DFT results

[r²SCAN on r²SCAN+rVV10 geometries] clean (110) surface of molybdenum, intact adsorbed SO2, adsorbate coverage of 0.89 per nm² (remark: at best metastable, as a reacted form is lower): electron work function (EWF) with adsorbate = 4.65 eV